Calculated properties

compound  system  method  remark  dissociation energy at 0 K [eV]
reaction Nb(O)H⁺(g) → NbO⁺(g) + H(g)  -  ωB97M-V//ωB97X-D3(BJ)  not checked against measurements  2.22
gas-phase dissociation RhH(chd)⁻ → Rh(chd)⁻ + H  chd: 1,3-cyclohexadiene  ωB97M-V//ωB97X-D3(BJ)  not checked against measurements  3.41